DFT results

When ZrNiAl-type HfRuP (at the r2SCAN equilibrium geometry) is calculated with LAK + Boltzmann transport with a constant mean free path (remark: the same calculation in r2SCAN missed its lab check; so anisotropic that a polycrystal's value can lie far from the mean), the Hall carrier density at 295 K from the absolute value of the average Hall coefficient is 0.927 ×10²² cm⁻³ and the Hall mobility at 295 K divided by the mean free path in nm is 4.16 cm2/V·s.
When MoPt2-type WPt2 (r²SCAN geometry, a < b < c setting) is calculated with PBEsol + Boltzmann transport with a constant mean free path (remark: the same calculation in r2SCAN missed its lab check; so anisotropic that a polycrystal's value can lie far from the mean), the Hall carrier density at 295 K from the absolute value of the average Hall coefficient is 4.11 ×10²² cm⁻³ and the Hall mobility at 295 K divided by the mean free path in nm is 1.72 cm2/V·s.
When CaCu5-type SrCu5 (at the r2SCAN equilibrium geometry) is calculated with r2SCAN + Boltzmann transport with a constant mean free path (remark: this method missed its lab check), the Hall carrier density at 295 K from the absolute value of the average Hall coefficient is 5.13 ×10²² cm⁻³ and the Hall mobility at 295 K divided by the mean free path in nm is 1.13 cm2/V·s.
When SrRu2P2 (I4/mmm) (at the r2SCAN equilibrium geometry) is calculated with r2SCAN + Boltzmann transport with a constant mean free path (remark: this method missed its lab check), the Hall carrier density at 295 K from the absolute value of the average Hall coefficient is 3.49 ×10²² cm⁻³ and the Hall mobility at 295 K divided by the mean free path in nm is 0.878 cm2/V·s.
When CuBi (Pmma) (structure optimized with r2SCAN, axes chosen so that c > a > b) is calculated with HSE06 + Boltzmann transport with a constant mean free path (remark: the same calculation in r2SCAN missed its lab check; without dispersion, so weakly bound layers or chains may lie too far apart; so anisotropic that a polycrystal's value can lie far from the mean), the Hall carrier density at 295 K from the absolute value of the average Hall coefficient is 4.85 ×10²² cm⁻³ and the Hall mobility at 295 K divided by the mean free path in nm is 0.671 cm2/V·s.
We ran HSE06 + Boltzmann transport with a constant mean free path on Y6Pt13Ga4 (Im-3m) (r2SCAN structure) (remark: the same calculation in r2SCAN missed its lab check; the mean Hall coefficient's sign depends on the scattering that is assumed) and found that its Hall carrier density at 295 K from the absolute value of the average Hall coefficient is 3.16 ×10²² cm⁻³ and its Hall mobility at 295 K divided by the mean free path in nm is 0.627 cm2/V·s.
When La5B2N6 (C2/m) (relaxed using the r2SCAN functional, b the shortest axis and a the longest) is calculated with r2SCAN + Boltzmann transport with a constant mean free path (remark: this method missed its lab check; so anisotropic that a polycrystal's value can lie far from the mean), the Hall carrier density at 295 K from the absolute value of the average Hall coefficient is 0.271 ×10²² cm⁻³ and the Hall mobility at 295 K divided by the mean free path in nm is 3.48 cm2/V·s.
When Ir2Si (Pnma) (structure optimized with r2SCAN, axes chosen so that c > a > b) is calculated with r2SCAN + Boltzmann transport with a constant mean free path (remark: this method missed its lab check; the bands' parts of the mean Hall coefficient nearly cancel, so unequal scattering could change even its sign), the Hall carrier density at 295 K from the absolute value of the average Hall coefficient is 22.4 ×10²² cm⁻³ and the Hall mobility at 295 K divided by the mean free path in nm is 0.160 cm2/V·s.